First-principles data

According to r²SCAN, CuNb₂Ti (No. 129) has a density of 7.65 g/cm³, an energy above competing phases of 23 meV/atom, a cohesive energy of 5.41 eV/atom and a states at Fermi level of 1.00 per eV per atom. According to r²SCAN, AuPtSc₂SiSb (No. 160) has a density of 8.54 g/cm³, an energy above competing phases of 40 meV/atom and a cohesive energy of 5.08 eV/atom. At the r²SCAN level, FeB-type MnB (No. 62) shows a density of 6.56 g/cm³, an energy above competing phases of -81 meV/atom, a cohesive energy of 5.18 eV/atom and a states at Fermi level of 0.19 per eV per atom. In experiments on it, the density is 6.2 g/cm³ (288 K). At the r²SCAN level, Cs3Sc(BO3)2 (P21/c) shows a density of 4.00 g/cm³ and a cohesive energy of 5.59 eV/atom. According to r²SCAN, K₂SiS₄ (No. 2) has a density of 2.07 g/cm³, an energy above competing phases of 5 meV/atom and a cohesive energy of 3.71 eV/atom. According to r²SCAN, Bi₂Al₉CaSb₇Te (No. 160) has a density of 4.60 g/cm³ and a cohesive energy of 3.30 eV/atom. According to GGA-PBEsol, InBiS₂ (No. 193) has a density of 6.24 g/cm³ and an energy above competing phases of 17 meV/atom. At the r²SCAN level, InZrY (No. 194) shows a density of 6.43 g/cm³, an energy above competing phases of 128 meV/atom, a cohesive energy of 4.40 eV/atom and a states at Fermi level of 0.38 per eV per atom. According to r²SCAN, TiAl₇Cu₄S₁₆ (No. 166) has a density of 3.41 g/cm³, a cohesive energy of 4.33 eV/atom and a states at Fermi level of 0.483 per eV per atom. According to r²SCAN, Ga₂YLaO₆ (No. 146) has a density of 6.69 g/cm³, an energy above competing phases of 61 meV/atom and a cohesive energy of 6.02 eV/atom. According to r²SCAN, Ti₄Ge₂N₇ (No. 164) has a density of 5.27 g/cm³, an energy above competing phases of 40 meV/atom, a cohesive energy of 5.86 eV/atom and a states at Fermi level of 0.25 per eV per atom. According to GGA-PBEsol, TaBi7H2 (C2/m) has a density of 9.93 g/cm³, an energy above competing phases of 59 meV/atom and a states at Fermi level of 0.20 per eV per atom.